DFT results

- KCrHfS4 in P2/m: DFT (r2SCAN) magnetic moment 0.00 Bohr magnetons per atom
- cesium thallium silver fluoride Cs₄TlAg₃F₁₂ in Im-3m, #229: DFT (r2SCAN) magnetic moment 0.00 Bohr magnetons per atom
- cobalt nickel arsenide CoNi₃As₂ in Ibam, #72: DFT (r2SCAN) magnetic moment 0.00 Bohr magnetons per atom
- AmPdH3 in Pm-3m: DFT (r2SCAN) magnetic moment 1.39 Bohr magnetons per atom